Computed values

formula; space group; theory; h⁺ polaron eff. mass [m0]
Ag2InGaSe4; I-4, tetragonal; r²SCAN+rVV10 and r²SCAN; 0.42
LaHfTaO6; P-31c, trigonal; DFT-r2SCAN; 8.5
stannite Cu2CdGeS4; -; DFT-r2SCAN; 1.0
MoO3; P-1, triclinic; DFT-r2SCAN; 9.6
Ho2ZrS5; Pnma; DFT-r2SCAN; 0.75
LaOBr; P4/nmm; DFT-r2SCAN; 3.3
Zn2VO3(PO4); Cm, monoclinic; DFT-r2SCAN; 5.4
MgZn2N2; P-3m1, trigonal; DFT-r2SCAN; 1.6
Ti2Pd2GaSb; I-42d, tetragonal; DFT-r2SCAN; 1.5
arsenopyrite-type RuSbTe; P21/c, monoclinic; DFT-r2SCAN; 0.94
MgZn2Te3; Cc, monoclinic; r²SCAN+rVV10 and r²SCAN; 0.66
monoclinic SiAs; C2/m, monoclinic; r²SCAN+rVV10 and r²SCAN; 0.69